Calculated properties

DFT-PBE gives TaWGa6 [C2/m] a cell volume per atom of 15.9 Å3/atom.
MACE-MPA-0 (machine-learned potential) gives tetragonal Ca6CAs2Te [No. 123] a lowest ω_opt(Γ) (< 0 if imaginary) of -185.5 1/cm.
SCAN gives a two-dimensional structure of PdTaNbS6 (uniaxial ε = +6% along the shortest lattice translation) an ionisation energy of 6.10 eV.
DFT-PBEsol gives calcite-type VBO3 [No. 167] (+2.4% (0001) biaxial strain, out-of-plane dimension fixed) (remark: doubtful) a total energy per atom referenced to zero strain of 16.85 meV per atom.
DFT-PBEsol gives hcp Ni [P63/mmc] (remark: doubtful: it includes the strain energy of another functional's geometry) an energy relative to fcc of 27.70 meV per atom.
DFT-PBE predicts that pyrite-type TiO2 (remark: without LO-TO splitting) has a highest optical phonon frequency at Γ of 651 1/cm. When TiO2 (rutile, P42/mnm) is measured, the highest zone-centre phonon is 826 cm⁻¹ (single crystal, B2g mode).
WC predicts that rhombohedral NbBPb2 [No. 160] has an electronic DOS in a window of about ±0.2 eV centered on the Fermi energy of 0.512 states/eV per atom and a ⟨vF⟩ of 4.796 10⁵ m/s.
r²SCAN+D3(BJ) predicts that monoclinic BiCl [No. 12] has a me* of 0.21 m_e.
DFT-PBEsol gives CaMg14Nb [P-6m2] (-0.8% biaxial strain in the (0001) plane) a (0001) out-of-plane strain of 0.324 %.
MACE-MPA-0 (machine-learned potential) gives cubic PtNiSi [No. 216] (P = 5 GPa) a cell volume per atom of 14.4 Å3/atom.
SevenNet-0 (machine-learned potential) predicts that trigonal ordered In0.5Ga0.5Sb [No. 156] (+2% (0001) biaxial strain, out-of-plane dimension fixed) (remark: without LO-TO splitting) has a highest optical phonon frequency at Γ of 159 1/cm.
MACE-MPA-0+D3(BJ) (machine-learned potential) predicts that orthorhombic KLaRu2O6 [No. 38] (under biaxial strain of +1.5% in the (001) plane) has a cell volume per atom of 12.6 Å3/atom.
MACE-MPA-0 (machine-learned potential) predicts that trigonal Mg6S5Te [No. 156] has a C44 of 14.23 GPa, a Poisson's ratio (Hill) of 0.358, a longitudinal sound speed in the polycrystalline material of 5.368 km s⁻¹, a polycrystalline transverse sound velocity of 2.526 km s⁻¹ and a θD^el of 289.7 K.
PET-OMAD-S (machine-learned potential) gives In2PSb [R3m] (remark: without LO-TO splitting) a highest optical phonon frequency at Γ of 292 1/cm.
DFT-r2SCAN gives orthorhombic FeHf2NbO8 [No. 35] a net magnetization of 0.42 Bohr magnetons per atom.
GFN1-xTB (tight binding) predicts that monoclinic ordered Ga0.5Al0.5P [No. 8] (Cm chemical order, 56% hetero-pairs) has a total energy minus that of the Cm configuration in which 44% of pairs are unlike of -6.029 meV per atom.
revPBE predicts that hexagonal Ta3S4 [No. 176] (remark: doubtful) has an electronic DOS in a window of about ±0.4 eV centered on the Fermi energy of 0.354 states/eV per atom.
HSEsol gives orthorhombic GeO [No. 64] a calculated band gap Eg of 2.67 eV.
MACE-MPA-0 (machine-learned potential) predicts that CsS2O6 [Fd-3m] has an E_f of -0.71 eV atom⁻¹.
DFT-PBEsol predicts that monoclinic Au3InBi [No. 10] (-3% (001) biaxial strain, out-of-plane dimension fixed) has an average in-plane stress (tensile positive) of -6.986 GPa.
PW91 predicts that Ag [Fm-3m] has an electronic DOS in a window of about ±0.2 eV centered on the Fermi energy of 0.275 states/eV per atom and a ⟨vF⟩ of 13.91 10⁵ m/s.
PET-OMat-S (machine-learned potential) gives hexagonal InN [No. 187] (starting from the P-6m2 structure) (remark: doubtful: it includes the strain energy of another functional's geometry) an energy relative to wurtzite of 356.3 meV per atom.
SevenNet-0+D3(BJ) (machine-learned potential) predicts that trigonal Bi5AsSe4Te5 [No. 156] (remark: without LO-TO splitting) has a highest optical phonon frequency at Γ of 173 1/cm.
MACE-MPA-0 (machine-learned potential) predicts that cubic Ba2ZrRuO6 [No. 225] has a lowest ω_opt(Γ) (< 0 if imaginary) of 109.2 1/cm.